crystal; space group; case; observed; method; remark; result
(10-10) AlMg surface; R-3m; 9.6 Å thick layer; -; PET-OMAD-S (machine-learned potential); -; specific surface energy 0.8 J/m^2
(0001) 1T-MnLi2O2 surface; -; 15.7 Å thick layer; -; PBEsol; -; "⟨dNN⟩ 1.994 Å; film thickness (nucleus to nucleus) 14.28 Å; shortest interatomic distance 1.933 Å"
willemite-II Si3N4; -; In incorporated on the Si sublattice (In_{Si}), 8.33% In substitution; -; PBEsol; -; "a-axis lattice constant 6.555 Å; average bond length at the dopant site (4 nearest neighbors) 2.065 Å; ΔV_atom/V_atom 4.607 %"
(100) ordered Mg0.6Zn0.4O surface; C2/m; 17.3 Å thick layer; -; rigid-ion Morse (force field); -; specific surface energy 2.8 J/m^2
Al4GaAs3Sb2; R3m; -; -; PBE; -; "elastic stiffness coefficient c13 28.53 GPa; elastic stiffness coefficient c33 118.0 GPa; elastic stiffness coefficient c44 30.51 GPa"
(10-10) NiAs-type BiRh surface; -; 7.2 Å thick layer; -; PBE; -; N(E) within ~0.2 eV of EF 0.520 states/eV per atom
(0001) corundum-type In2O3 surface; R-3c; 9.7 Å thick layer; In2O3 (Ia-3): electron affinity 4.5 eV; PBEsol; -; E_vac − E_CBM 5.2 eV
GaIn3Se3S; P3m1; neutral In monovacancy (V_{In}) (site 1 of 3), supercell size: 32 atoms; -; vdW-DF-cx; doubtful: the moment doesn't fit the electron count, so bands are partly filled on this k-mesh; "total magnetization of the cell 0.554 μB; maximum site-projected spin moment 0.053 μB"
(11-20) ordered GaAs0.8Sb0.2 surface; R3m; 8.3 Å thick layer; -; PBEsol; -; ionization potential (IP) 4.8 eV
CoNiSi2; Pmm2; (110) surface, 6.6 Å film; -; PBE; -; specific surface energy 1.2 J/m^2
Zr2BiNaO6; C2/m; -; -; MACE-MPA-0 (machine-learned potential); -; formation energy from the elements -2.6 eV atom⁻¹
CdO; Fm-3m; -; Debye temperature 450 K; optB88-vdW; -; "longitudinal sound speed in the polycrystalline material 5.324 km s⁻¹; isotropic aggregate VS 2.705 km s⁻¹; Debye temperature from elastic wave velocities 381.4 K"
(11-20) CuPt-ordered In0.5Ga0.5P surface; -; 4.0 Å thick layer; bulk In0.5Ga0.5P (CuPt-ordered, R3m): band gap 1.8 eV (298 K, approximate, spontaneously ordered sample); HSE06@PBE; -; calculated smallest valence-to-conduction band gap at the same k-point 2.793 eV
(101) Zr2Si surface; I4/mcm; 10.3 Å thick layer; -; PBE; -; N(E) within ~0.2 eV of EF 0.777 states/eV per atom
AlGaPAs; P3m1; neutral P-on-As antisite (P_{As}), relative to the pure elements, supercell of 36 atoms; -; r2SCAN; -; formation energy E_f -0.2 eV
InGaAlSb3; P3m1; (11-20) surface, 8.9 Å film; -; PBEsol; -; E_vac − E_CBM 4.0 eV